Within r²SCAN with a full core hole, the O atom (of those within 4 Å) whose 1s level changes most at an O vacancy (charge 0) in low-density amorphous InGaZnO4 (5.53 g/cm³) (remark: such values missed their lab check; a learned potential made the glass; some sites may ionize in a larger cell; some sites include a lasting rearrangement of the glass) is found to have an O K-edge XANES onset shift vs. the same atom without the defect (max of 32 sites) of 0.66 eV, a 1σ scatter of the energy shift of the O K-edge XAS onset over 32 sites of 0.38 eV, an average defect-induced shift in the oxygen K-edge absorption onset over the 5 sites with 2 Ga and 1 Zn bonded neighbours, each referenced to the same atom without the defect of -0.29 eV, an average defect-induced shift in the oxygen K-edge absorption onset over the 5 sites with 2 In and 1 Ga bonded neighbours, each referenced to the same atom without the defect of -0.20 eV, an average defect-induced shift in the oxygen K-edge absorption onset over the 4 sites with 1 In and 2 Ga bonded neighbours, each referenced to the same atom without the defect of -0.38 eV and a ΔE_onset(O K-edge), defect minus pristine at the same atom, mean of 7 sites bonded to 1 In, 1 Ga and 1 Zn of -0.35 eV.
An O atom (neighbours In at 2.13 Å (which has 5 O), In at 2.22 Å (5 O), In at 2.25 Å (5 O), In at 2.31 Å (6 O); 2.76 Å from the defect) at an O vacancy (charge +2; the missing O was bonded to 3 In; nearest metals In at 2.2 Å, In at 2.2 Å, In at 2.8 Å, In at 3.3 Å and In at 3.6 Å) in amorphous oxide of In and Zn in the atomic ratio 2:1 was studied in r²SCAN with a full core hole (remark: such values missed their lab check; a learned potential made the glass; includes a lasting rearrangement of the glass), where its shift in the O K-edge absorption threshold with respect to the same atom without the defect equals -0.55 eV and its O K-edge XAS centroid shift vs. the same atom in the defect-free structure equals 0.05 eV.
An O atom (neighbours Zn at 1.93 Å (which has 3 O), Zn at 2.01 Å (4 O), In at 2.18 Å (6 O), In at 2.20 Å (5 O); 2.59 Å from the defect) at an O vacancy (charge +2; the missing O was bonded to 3 In and 1 Zn; nearest metals In at 2.2 Å, Zn at 2.2 Å, In at 2.5 Å, In at 2.5 Å and Zn at 3.2 Å) in amorphous oxide of In and Zn in the atomic ratio 1:2 was studied in r²SCAN with half a core hole (remark: such values missed their lab check; a learned potential made the glass; includes a lasting rearrangement of the glass), where its shift in the O K-edge absorption threshold with respect to the same atom without the defect equals -0.47 eV and its O K-edge XAS centroid shift vs. the same atom in the defect-free structure equals -0.11 eV.
Within LAK with a full core hole on r²SCAN geometries, an O atom (neighbours Ga at 1.85 Å (which has 4 O), Ga at 1.88 Å (4 O), Ga at 1.97 Å (4 O); 2.48 Å from the defect) at an O vacancy (charge +2; the missing O was bonded to 4 Ga; nearest metals Ga at 2.1 Å, Ga at 2.3 Å, Ga at 2.4 Å, Ga at 2.7 Å and Ga at 3.1 Å) in amorphous oxide of In and Ga in the atomic ratio 1:5 (remark: such values missed their lab check; a learned potential made the glass; includes a lasting rearrangement of the glass) is found to have a shift in the O K-edge absorption threshold with respect to the same atom without the defect of -0.10 eV and an O K-edge XAS centroid shift vs. the same atom in the defect-free structure of -0.30 eV.
An O atom (neighbours In at 2.14 Å (which has 4 O), In at 2.21 Å (6 O), In at 2.27 Å (5 O), In at 2.27 Å (6 O); 2.16 Å from the defect) at an O vacancy (charge +2; the missing O was bonded to 3 In and 1 Ga; nearest metals In at 2.1 Å, In at 2.2 Å, In at 2.6 Å, Ga at 2.6 Å and In at 3.6 Å) in amorphous oxide of In and Ga in the atomic ratio 3:1 was studied in LAK with a full core hole on r²SCAN geometries (remark: such values missed their lab check; a learned potential made the glass), where its shift in the O K-edge absorption threshold with respect to the same atom without the defect equals -0.19 eV and its O K-edge XAS centroid shift vs. the same atom in the defect-free structure equals -0.50 eV.
An O atom (neighbours Zn at 1.82 Å (which has 3 O), Zn at 2.00 Å (4 O), Zn at 2.06 Å (4 O), Zn at 2.16 Å (4 O); 2.46 Å from the defect) at an O vacancy (charge +2; the missing O was bonded to 4 Zn; nearest metals Zn at 2.1 Å, Zn at 2.3 Å, Zn at 2.3 Å, Zn at 2.4 Å and Zn at 2.9 Å) in amorphous oxide of Ga and Zn in the atomic ratio 1:5 was studied in LAK with a full core hole on r²SCAN geometries (remark: such values missed their lab check; a learned potential made the glass), where its shift in the O K-edge absorption threshold with respect to the same atom without the defect equals -0.47 eV and its O K-edge XAS centroid shift vs. the same atom in the defect-free structure equals -0.01 eV.
An O atom (neighbours In at 2.08 Å (which has 5 O), In at 2.12 Å (5 O), In at 2.15 Å (6 O); 3.88 Å from the defect) at an O vacancy (charge 0; the missing O was bonded to 3 In; nearest metals In at 1.6 Å, In at 1.7 Å, In at 2.0 Å and In at 3.8 Å) in amorphous oxide of In and Zn in the atomic ratio 5:1 was studied in r²SCAN with half a core hole (remark: such values missed their lab check; a learned potential made the glass), where its shift in the O K-edge absorption threshold with respect to the same atom without the defect equals -0.34 eV and its O K-edge XAS centroid shift vs. the same atom in the defect-free structure equals 0.38 eV.
Within r²SCAN with a full core hole, an O atom (neighbours Ga at 1.84 Å (which has 4 O), Ga at 1.90 Å (4 O), In at 2.14 Å (5 O); 2.1 Å from the defect) at an O vacancy (charge +2; the missing O was bonded to 1 In, 2 Ga and 1 Zn; nearest metals In at 1.9 Å, Ga at 2.2 Å, Zn at 2.2 Å, Ga at 2.3 Å and Zn at 2.9 Å) in amorphous indium gallium zinc oxide with an atomic ratio of In:Ga:Zn = 2:1:1 (remark: such values missed their lab check; a learned potential made the glass) is found to have a shift in the O K-edge absorption threshold with respect to the same atom without the defect of -0.22 eV and an O K-edge XAS centroid shift vs. the same atom in the defect-free structure of -0.10 eV.
Within r²SCAN with half a core hole, an O atom (of a hydroxyl; neighbours Ga at 1.90 Å (which has 4 O), Ga at 2.15 Å (6 O), In at 2.59 Å (5 O); H at 0.986 Å; 0.99 Å from the defect) at interstitial H (charge +1; as a hydroxyl; nearest metals Ga at 2.3 Å, Ga at 2.7 Å, In at 2.7 Å, Ga at 2.8 Å and Ga at 2.9 Å) in amorphous oxide of In and Ga in the atomic ratio 1:2 (remark: such values missed their lab check; a learned potential made the glass; includes a lasting rearrangement of the glass) is found to have a shift in the O K-edge absorption threshold with respect to the same atom without the defect of 1.71 eV and an O K-edge XAS centroid shift vs. the same atom in the defect-free structure of 1.54 eV.
Within r²SCAN with half a core hole, an O atom (neighbours In at 2.15 Å (which has 5 O), In at 2.17 Å (5 O), In at 2.27 Å (6 O), In at 2.38 Å (6 O); 2.65 Å from the defect) at an O vacancy (charge +2; the missing O was bonded to 4 In; nearest metals In at 2.2 Å, In at 2.4 Å, In at 2.5 Å, In at 2.8 Å and Zn at 3.3 Å) in amorphous indium gallium zinc oxide with an atomic ratio of In:Ga:Zn = 3:1:1 (remark: such values missed their lab check; a learned potential made the glass; includes a lasting rearrangement of the glass) is found to have a shift in the O K-edge absorption threshold with respect to the same atom without the defect of -0.40 eV and an O K-edge XAS centroid shift vs. the same atom in the defect-free structure of -0.45 eV.
An O atom (of a hydroxyl; neighbours Ga at 1.90 Å (which has 4 O), Zn at 2.04 Å (4 O), Zn at 2.26 Å (5 O); H at 1.011 Å; 1.01 Å from the defect) at interstitial H (charge +1; as a hydroxyl; nearest metals Zn at 2.3 Å, Zn at 2.5 Å, Ga at 2.6 Å, Zn at 2.8 Å and Zn at 2.9 Å) in amorphous oxide of Ga and Zn in the atomic ratio 1:2 was studied in r²SCAN with half a core hole (remark: such values missed their lab check; a learned potential made the glass), where its shift in the O K-edge absorption threshold with respect to the same atom without the defect equals 1.39 eV and its O K-edge XAS centroid shift vs. the same atom in the defect-free structure equals 1.24 eV.
Within r²SCAN with half a core hole, an O atom (neighbours Ga at 1.81 Å (which has 4 O), Zn at 2.00 Å (4 O), In at 2.08 Å (5 O); 2.46 Å from the defect) at an O vacancy (charge +2; the missing O was bonded to 1 In, 1 Ga and 1 Zn; nearest metals In at 2.2 Å, Ga at 2.5 Å, Zn at 2.7 Å, Zn at 2.7 Å and In at 3.5 Å) in amorphous indium gallium zinc oxide with an atomic ratio of In:Ga:Zn = 3:2:1 (remark: such values missed their lab check; a learned potential made the glass) is found to have a shift in the O K-edge absorption threshold with respect to the same atom without the defect of 0.26 eV and an O K-edge XAS centroid shift vs. the same atom in the defect-free structure of -0.18 eV.
Within LAK with a full core hole on r²SCAN geometries, an O atom (neighbours Ga at 1.92 Å (which has 4 O), In at 2.15 Å (5 O), Ga at 2.18 Å (5 O), In at 2.19 Å (5 O); 2.5 Å from the defect) at an O vacancy (charge +2; the missing O was bonded to 1 In and 2 Ga; nearest metals In at 2.2 Å, Ga at 2.7 Å, Ga at 2.8 Å, In at 3.3 Å and Ga at 3.5 Å) in amorphous indium gallium zinc oxide with an atomic ratio of In:Ga:Zn = 1:4:1 (remark: such values missed their lab check; a learned potential made the glass) is found to have a shift in the O K-edge absorption threshold with respect to the same atom without the defect of -0.68 eV and an O K-edge XAS centroid shift vs. the same atom in the defect-free structure of -0.09 eV.
Within r²SCAN with a full core hole, an O atom (neighbours Ga at 1.91 Å (which has 3 O), Zn at 1.94 Å (4 O), Zn at 2.11 Å (4 O), Zn at 2.13 Å (4 O); 2.37 Å from the defect) at an O vacancy (charge 0; the missing O was bonded to 2 Ga and 1 Zn; nearest metals Ga at 1.4 Å, Ga at 1.5 Å, Zn at 2.1 Å, Zn at 3.1 Å and Ga at 3.1 Å) in amorphous oxide of Ga and Zn in the atomic ratio 2:1 (remark: such values missed their lab check; a learned potential made the glass) is found to have a shift in the O K-edge absorption threshold with respect to the same atom without the defect of -0.39 eV and an O K-edge XAS centroid shift vs. the same atom in the defect-free structure of 0.00 eV.
Within r²SCAN with half a core hole, an O atom (neighbours Zn at 1.91 Å (which has 3 O), Zn at 1.98 Å (4 O), Zn at 2.10 Å (4 O), In at 2.36 Å (5 O); 2.61 Å from the defect) at an O vacancy (charge 0; the missing O was bonded to 2 In and 2 Zn; nearest metals Zn at 1.8 Å, In at 2.2 Å, In at 2.2 Å, Zn at 2.4 Å and Zn at 3.1 Å) in amorphous In-Zn oxide (In:Zn = 1:3) (remark: such values missed their lab check; a learned potential made the glass; it may ionize in a larger cell) is found to have a shift in the O K-edge absorption threshold with respect to the same atom without the defect of -0.44 eV and an O K-edge XAS centroid shift vs. the same atom in the defect-free structure of -0.19 eV.
Within r²SCAN with a full core hole, an O atom (neighbours Ga at 1.81 Å (which has 4 O), Zn at 2.01 Å (3 O), In at 2.43 Å (6 O), In at 2.51 Å (6 O); 3.15 Å from the defect) at an O vacancy (charge 0; the missing O was bonded to 3 In and 1 Zn; nearest metals In at 1.7 Å, Zn at 1.8 Å, In at 2.1 Å, In at 2.6 Å and Zn at 3.5 Å) in amorphous indium gallium zinc oxide with an atomic ratio of In:Ga:Zn = 2:1:2 (remark: such values missed their lab check; a learned potential made the glass) is found to have a shift in the O K-edge absorption threshold with respect to the same atom without the defect of -0.23 eV and an O K-edge XAS centroid shift vs. the same atom in the defect-free structure of -0.40 eV.
The O atom (of those within 4 Å) whose 1s level changes most at an O vacancy (charge +2) in amorphous indium gallium zinc oxide with an atomic ratio of In:Ga:Zn = 4:1:1 was studied in LAK with a full core hole on r²SCAN geometries (remark: such values missed their lab check; a learned potential made the glass; some sites include a lasting rearrangement of the glass), where its O K-edge XAS onset shift versus the same atom in the defect-free cell, averaged over 5 sites with 3 In neighbours equals -0.18 eV, its O K-edge XAS onset shift versus the same atom in the defect-free cell, averaged over 6 sites with 4 In neighbours equals -0.18 eV, its ΔE_onset(O K-edge), defect minus pristine at the same atom, mean of 4 sites bonded to 1 In, 1 Ga and 1 Zn equals -0.33 eV, its first-moment (centroid) shift ΔE of the O K-edge absorption versus the same atom in the defect-free host, mean for 31 sites equals -0.13 eV, its defect-induced shift of the O K-edge XAS centroid for the same atom (lowest of 31 sites) equals -0.59 eV and its defect-induced shift of the O K-edge XAS centroid for the same atom (highest of 31 sites) equals 0.73 eV.
An O atom (neighbours Zn at 1.94 Å (which has 4 O), Zn at 1.97 Å (4 O), In at 2.08 Å (5 O), Zn at 2.47 Å (5 O); 3.86 Å from the defect) at an O vacancy (charge +2; the missing O was bonded to 1 In and 3 Zn; nearest metals Zn at 1.9 Å, Zn at 2.1 Å, In at 2.5 Å, Zn at 2.6 Å and Zn at 3.1 Å) in amorphous indium gallium zinc oxide with an atomic ratio of In:Ga:Zn = 2:1:3 was studied in r²SCAN with half a core hole (remark: such values missed their lab check; a learned potential made the glass), where its shift in the O K-edge absorption threshold with respect to the same atom without the defect equals -0.40 eV and its O K-edge XAS centroid shift vs. the same atom in the defect-free structure equals -0.09 eV.
An O atom (neighbours Ga at 1.91 Å (which has 5 O), Ga at 1.92 Å (5 O), Zn at 2.02 Å (5 O); 2.94 Å from the defect) at an O vacancy (charge 0; the missing O was bonded to 2 Ga and 2 Zn; nearest metals Ga at 1.5 Å, Ga at 1.7 Å, Zn at 2.5 Å, Zn at 2.6 Å and Ga at 3.3 Å) in amorphous oxide of Ga and Zn in the atomic ratio 5:1 was studied in LAK with a full core hole on r²SCAN geometries (remark: such values missed their lab check; a learned potential made the glass), where its shift in the O K-edge absorption threshold with respect to the same atom without the defect equals -0.54 eV and its O K-edge XAS centroid shift vs. the same atom in the defect-free structure equals 0.11 eV.
Within r²SCAN with a full core hole, an O atom (of a hydroxyl; neighbours In at 2.13 Å (which has 5 O), In at 2.14 Å (6 O); H at 0.977 Å; 0.98 Å from the defect) at interstitial H (charge +1; as a hydroxyl; nearest metals In at 2.6 Å, In at 2.8 Å, In at 2.8 Å, Ga at 3.3 Å and In at 3.6 Å) in amorphous oxide of In and Ga in the atomic ratio 2:1 (remark: such values missed their lab check; a learned potential made the glass) is found to have a shift in the O K-edge absorption threshold with respect to the same atom without the defect of 1.31 eV and an O K-edge XAS centroid shift vs. the same atom in the defect-free structure of 0.92 eV.
An O atom (neighbours Ga at 1.82 Å (which has 4 O), Ga at 1.93 Å (5 O), Zn at 2.01 Å (4 O); 1.91 Å from the defect) at an O vacancy (charge +2; the missing O was bonded to 2 Ga and 1 Zn; nearest metals Zn at 2.1 Å, Ga at 2.1 Å, Ga at 2.5 Å, Ga at 3.1 Å and Ga at 3.7 Å) in amorphous Ga-Zn oxide (Ga:Zn = 1:1) was studied in r²SCAN with a full core hole (remark: such values missed their lab check; a learned potential made the glass; includes a lasting rearrangement of the glass), where its shift in the O K-edge absorption threshold with respect to the same atom without the defect equals -0.11 eV and its O K-edge XAS centroid shift vs. the same atom in the defect-free structure equals 0.04 eV.
An O atom (of a hydroxyl; neighbours Zn at 1.96 Å (which has 4 O), Zn at 2.00 Å (4 O), Zn at 2.21 Å (4 O); H at 0.979 Å; 0.98 Å from the defect) at interstitial H (charge +1; as a hydroxyl; nearest metals Zn at 2.4 Å, Zn at 2.4 Å, Zn at 2.6 Å, Ga at 2.8 Å and Zn at 2.8 Å) in amorphous indium gallium zinc oxide with an atomic ratio of In:Ga:Zn = 1:3:6 was studied in r²SCAN with half a core hole (remark: such values missed their lab check; a learned potential made the glass; includes a lasting rearrangement of the glass), where its shift in the O K-edge absorption threshold with respect to the same atom without the defect equals 2.52 eV and its O K-edge XAS centroid shift vs. the same atom in the defect-free structure equals 1.14 eV.
An O atom (of a hydroxyl; neighbours Ga at 1.89 Å (which has 4 O), Ga at 1.92 Å (4 O); H at 0.973 Å; 0.97 Å from the defect) at interstitial H (charge +1; as a hydroxyl; nearest metals Ga at 2.4 Å, Ga at 2.5 Å, Ga at 2.7 Å, Ga at 3.0 Å and Ga at 3.5 Å) in non-crystalline Ga2O3 was studied in r²SCAN with a full core hole (remark: such values missed their lab check; a learned potential made the glass; includes a lasting rearrangement of the glass), where its shift in the O K-edge absorption threshold with respect to the same atom without the defect equals 1.51 eV and its O K-edge XAS centroid shift vs. the same atom in the defect-free structure equals 0.73 eV.
Within LAK with a full core hole on r²SCAN geometries, an O atom (neighbours Ga at 1.81 Å (which has 4 O), Zn at 1.90 Å (4 O), Zn at 2.00 Å (3 O); 3.02 Å from the defect) at an O vacancy (charge 0; the missing O was bonded to 2 In, 1 Ga and 1 Zn; nearest metals Zn at 1.4 Å, In at 1.8 Å, In at 2.3 Å, Ga at 2.7 Å and Ga at 3.8 Å) in amorphous indium gallium zinc oxide with an atomic ratio of In:Ga:Zn = 2:3:1 (remark: such values missed their lab check; a learned potential made the glass) is found to have a shift in the O K-edge absorption threshold with respect to the same atom without the defect of -0.48 eV and an O K-edge XAS centroid shift vs. the same atom in the defect-free structure of 0.04 eV.
An O atom (of a hydroxyl; neighbours Ga at 1.89 Å (which has 4 O), In at 2.23 Å (6 O); H at 0.975 Å; 0.98 Å from the defect) at interstitial H (charge +1; as a hydroxyl; nearest metals Ga at 2.5 Å, In at 2.7 Å, In at 3.0 Å, Zn at 3.0 Å and Ga at 3.1 Å) in amorphous indium gallium zinc oxide with an atomic ratio of In:Ga:Zn = 1:2:1 was studied in LAK with a full core hole on r²SCAN geometries (remark: such values missed their lab check; a learned potential made the glass), where its shift in the O K-edge absorption threshold with respect to the same atom without the defect equals 2.26 eV and its O K-edge XAS centroid shift vs. the same atom in the defect-free structure equals 1.05 eV.
An O atom (neighbours Ga at 1.92 Å (which has 4 O), Ga at 1.97 Å (4 O), In at 2.18 Å (5 O); 2.51 Å from the defect) at an O vacancy (charge +2; the missing O was bonded to 1 In and 2 Ga; nearest metals Ga at 2.3 Å, In at 2.3 Å, Ga at 2.8 Å, Ga at 3.2 Å and Ga at 3.2 Å) in amorphous indium gallium zinc oxide with an atomic ratio of In:Ga:Zn = 1:3:2 was studied in r²SCAN with half a core hole (remark: such values missed their lab check; a learned potential made the glass), where its shift in the O K-edge absorption threshold with respect to the same atom without the defect equals -0.63 eV and its O K-edge XAS centroid shift vs. the same atom in the defect-free structure equals -0.24 eV.
Within r²SCAN with a full core hole, an O atom (neighbours In at 2.07 Å (which has 4 O), In at 2.11 Å (5 O), In at 2.14 Å (5 O); 2.1 Å from the defect) at an O vacancy (charge +2; the missing O was bonded to 4 In; nearest metals In at 2.2 Å, In at 2.6 Å, In at 2.7 Å, In at 2.8 Å and In at 3.6 Å) in non-crystalline In2O3 (remark: such values missed their lab check; a learned potential made the glass; includes a lasting rearrangement of the glass) is found to have a shift in the O K-edge absorption threshold with respect to the same atom without the defect of 0.22 eV and an O K-edge XAS centroid shift vs. the same atom in the defect-free structure of -0.20 eV.
Within LAK with a full core hole on r²SCAN geometries, an O atom (neighbours Zn at 1.84 Å (which has 3 O), Zn at 1.96 Å (4 O), Zn at 1.99 Å (3 O), Zn at 2.03 Å (4 O); 1.88 Å from the defect) at an O vacancy (charge 0; the missing O was bonded to 1 In and 4 Zn; nearest metals Zn at 1.7 Å, Zn at 1.7 Å, In at 2.3 Å, Zn at 2.3 Å and Zn at 2.4 Å) in amorphous oxide of In and Zn in the atomic ratio 1:5 (remark: such values missed their lab check; a learned potential made the glass; it may ionize in a larger cell) is found to have a shift in the O K-edge absorption threshold with respect to the same atom without the defect of -0.32 eV and an O K-edge XAS centroid shift vs. the same atom in the defect-free structure of 0.27 eV.